First-principles data

Formula & Space group & Case & Theory & Remark & Result & measured \\
\hline
GeHfO3 & No. 160 & vanadium on the hafnium site, on 1 of 9 sublattice sites & HSE & - & energy of substitution 3.51 eV & - \\
SrMg2Ir2 intermetallic & No. 139 & (100)-oriented surface, thickness t = 13.1 Å & DFT-LDA & doubtful: it includes the strain energy of another functional's geometry & specific surface energy 1.35 J m⁻² & - \\
gadolinium osmium silicide GdOs2Si2 & No. 139 & Co_Os defect, on 1 of 10 sublattice sites & r²SCAN & - & mean density of states in a window of roughly ±0.4 eV centred on EF 0.485 states/eV per atom; spin polarisation near the Fermi level -4.09 %; net spin magnetic moment per cell 35.76 Bohr magnetons; highest spin moment of any atom 7.129 Bohr magnetons & - \\
ZrIr2 intermetallic & No. 141 & - & HISS & - & mean density of states in a window of roughly ±0.4 eV centred on EF 0.428 states/eV per atom & - \\
YPd2Zn4 & P42/mnm & (100) surface, 11.0 Å film & HISS & - & mean density of states in a window of roughly ±0.2 eV centred on EF 0.367 states/eV per atom & - \\
TlCl (thallium monochloride) & No. 225 & Mg_Tl defect, on 1 of 16 sublattice sites & GGA-PBEsol & doubtful & net spin magnetic moment per cell 0.300 Bohr magnetons; highest spin moment of any atom 0.010 Bohr magnetons & - \\
Hf3Ga3Al4Tl2 intermetallic & No. 22 & - & GGA-PBEsol & - & atomic volume 18.1 Å³ per atom & - \\
NiO (nickelous oxide) & No. 166 & - & DFT-LDA & - & highest spin moment of any atom 1.227 Bohr magnetons & ordered moment 2 μB (rhombohedral, for Ni, neutron diffraction) \\
BaMg2As2O8 & R-3 & W substituting for As, 1 in 8 & r2SCAN+D3(BJ)-ATM & - & net spin magnetic moment per cell 0.976 Bohr magnetons & - \\
Nb6WRh intermetallic & No. 139 & - & r²SCAN & - & atomic volume 17.2 Å³ per atom & - \\
Mg3SSe2 & No. 9 & - & HSE & - & calculated Eg^dir 3.829 eV & - \\
calcium lanthanum cobalt arsenide CaLaCo4As4 & No. 123 & - & GGA-PBEsol & without LO-TO splitting & top zone-centre optical mode 286 cm^-1 & - \\
ordered CaIrGe0.5Si0.5 & No. 99 & neutral H_i defect, periodic cell with 24 atoms & GGA-PBEsol & - & mean density of states in a window of roughly ±0.4 eV centred on EF 0.435 states/eV per atom & - \\
Mn10Ge3Si3 & P-62m & neutral N interstitial, 32-atom cell, from the pure elements & GGA-PBEsol & - & defect formation energy -1.80 eV & - \\
barium arsenide BaAs3 & No. 14 & (010)-oriented surface, thickness t = 15.7 Å & EV93 & - & vacuum work function 3.54 eV & - \\
yttrium scandium nitride YSc6N7 & No. 71 & As_N defect (site 4 of 4), on 1 of 14 sublattice sites & r²SCAN & - & energy of substitution 4.02 eV & - \\